PBEsol predicts that CdZn2SSe2 (Cm) has a cell volume per atom of 23 Å3/atom. r2SCAN gives the (001) face of BrHIn (C2/m, monoclinic) (thickness t = 13.4 Å) a surface formation energy of 0.1 J/m^2. r2SCAN+rVV10 predicts that a sheet of stannous selenide (SnSe) (P21/m, monoclinic) (layer count 2) (remark: doubtful: the cells may differ in a second way, such as a distortion that only some of them made, so their differences needn't come from the stated change) has a cleavage energy Ecl of 0.4 J/m^2. HISS predicts that the (100) surface of SnHgS2 (P-1) (7.5 Å film) has a calculated Eg of 0.0 eV.